In$_{2}$Au$_{2}$Sn (10$\bar{1}$0) (P$\bar{3}$m1) (thickness t = 11.9 Å) was studied in r²SCAN+SOC, where its work function φ equals 4.2 eV.
Within vdW-DF3-opt2, Y$_{3}$NiZn$_{2}$Al$_{3}$ (10$\bar{1}$0) (P$\bar{6}$2m) (thickness t = 12.0 Å) is found to have a work function φ of 3.3 eV.